First-principles data

[r2SCAN] Mg2Ir3Si (R-3m): plasma frequency ω_p = 3.64 eV, rms Fermi velocity ⟨v_F²⟩^(1/2) = 3.22 ×10⁵ m/s, ρ·λ = 13.7 ×10⁻¹⁶ Ω m², min. plasma freq. = 2.95 eV, largest intraband plasma frequency = 4.74 eV, electrical resistivity times electron mean free path (ρ·λ) for transport along the best axis = 9.24 ×10⁻¹⁶ Ω m²
[r2SCAN] Ra2Yb(BO3)2 (C2/m): plasma frequency ω_p = 0.58 eV, rms Fermi velocity ⟨v_F²⟩^(1/2) = 1.63 ×10⁵ m/s, ρ·λ = 523 ×10⁻¹⁶ Ω m², min. plasma freq. = 0.52 eV, largest intraband plasma frequency = 0.69 eV, electrical resistivity times electron mean free path (ρ·λ) for transport along the best axis = 430 ×10⁻¹⁶ Ω m²
[r2SCAN] LaGeSi (Immm): plasma frequency ω_p = 4.74 eV, rms Fermi velocity ⟨v_F²⟩^(1/2) = 6.51 ×10⁵ m/s, ρ·λ = 15.4 ×10⁻¹⁶ Ω m², min. plasma freq. = 3.21 eV, largest intraband plasma frequency = 6.03 eV, electrical resistivity times electron mean free path (ρ·λ) for transport along the best axis = 10.5 ×10⁻¹⁶ Ω m²
[r2SCAN] intermetallic Pd2Pt3Cu3 (C2/m): plasma frequency ω_p = 4.15 eV, rms Fermi velocity ⟨v_F²⟩^(1/2) = 3.26 ×10⁵ m/s, ρ·λ = 11.2 ×10⁻¹⁶ Ω m², min. plasma freq. = 3.71 eV, largest intraband plasma frequency = 4.38 eV, electrical resistivity times electron mean free path (ρ·λ) for transport along the best axis = 10.4 ×10⁻¹⁶ Ω m²
[r2SCAN] intermetallic Y8ZnAl2 (C2/m): plasma frequency ω_p = 1.61 eV, rms Fermi velocity ⟨v_F²⟩^(1/2) = 1.92 ×10⁵ m/s, ρ·λ = 41.3 ×10⁻¹⁶ Ω m², min. plasma freq. = 1.42 eV, largest intraband plasma frequency = 1.70 eV, electrical resistivity times electron mean free path (ρ·λ) for transport along the best axis = 36.0 ×10⁻¹⁶ Ω m²
[r2SCAN] Y2Cu7Al (P-4m2): plasma frequency ω_p = 5.32 eV, rms Fermi velocity ⟨v_F²⟩^(1/2) = 5.92 ×10⁵ m/s, ρ·λ = 10.9 ×10⁻¹⁶ Ω m², min. plasma freq. = 4.07 eV, largest intraband plasma frequency = 5.85 eV, electrical resistivity times electron mean free path (ρ·λ) for transport along the best axis = 8.96 ×10⁻¹⁶ Ω m²
[r2SCAN] IrTeSe2 (P1): plasma frequency ω_p = 0.45 eV, rms Fermi velocity ⟨v_F²⟩^(1/2) = 2.41 ×10⁵ m/s, ρ·λ = 638 ×10⁻¹⁶ Ω m², min. plasma freq. = 0.21 eV, largest intraband plasma frequency = 0.60 eV, electrical resistivity times electron mean free path (ρ·λ) for transport along the best axis = 408 ×10⁻¹⁶ Ω m²
[r2SCAN] NiAsP (Pmn21): plasma frequency ω_p = 3.45 eV, rms Fermi velocity ⟨v_F²⟩^(1/2) = 4.63 ×10⁵ m/s, ρ·λ = 21.3 ×10⁻¹⁶ Ω m², min. plasma freq. = 3.13 eV, largest intraband plasma frequency = 3.97 eV, electrical resistivity times electron mean free path (ρ·λ) for transport along the best axis = 18.2 ×10⁻¹⁶ Ω m²